binary-encounter-Bethe (BEB) theory on Hartree-Fock orbitals with an ωB97M-V threshold gives gaseous InCl3(OMe2) (name: trichloro(dimethyl ether)indium) (remark: not checked against measurements) an electron-impact ionization rate coefficient (Maxwellian electrons, kT = 2 eV) of 3.2e-16 m³/s, an electron-impact ionization rate coefficient (Maxwellian electrons, kT = 3 eV) of 3.1e-15 m³/s, an electron-impact ionization rate coefficient (Maxwellian electrons, kT = 5 eV) of 2.3e-14 m³/s and an electron-impact ionization rate coefficient (Maxwellian electrons, kT = 10 eV) of 1.3e-13 m³/s.

binary-encounter-Bethe (BEB) theory on Hartree-Fock orbitals with an ωB97M-V threshold predicts that gaseous Mg(SMe)2 (name: bis(methanethiolato)magnesium) (remark: not checked against measurements) has an electron-impact ionization rate coefficient (Maxwellian electrons, kT = 2 eV) of 1e-15 m³/s, an electron-impact ionization rate coefficient (Maxwellian electrons, kT = 3 eV) of 6.5e-15 m³/s, an electron-impact ionization rate coefficient (Maxwellian electrons, kT = 5 eV) of 3.4e-14 m³/s and an electron-impact ionization rate coefficient (Maxwellian electrons, kT = 10 eV) of 1.4e-13 m³/s.